Compound  Space group  Functional  Result
InMgF3  Pm-3m  PET-MAD-S 1.6 (machine-learned potential)  lowest optical phonon at the zone centre (negative if imaginary) 67.87 cm⁻¹
Ge4S5O3  P1  DFT-r2SCAN  density 3.307 g/cm³; mean distance to the nearest neighbour 1.948 Å; lattice constant a 5.679 Å; lattice constant b 5.755 Å; lattice constant c 7.690 Å; mean distance from S to its 2 nearest neighbours 2.215 Å